DFT results

Compound & Symmetry & Theory & Remark & Hole mass (harmonic mean over directions) [m_e] \\
\hline
2H-tin(IV) sulfide & P-3m1, No. 164 & PBEsol+D3 & - & 0.561 \\
NbRb3S2Te2 & Fmm2, No. 42 & r²SCAN & doubtful & 1.056 \\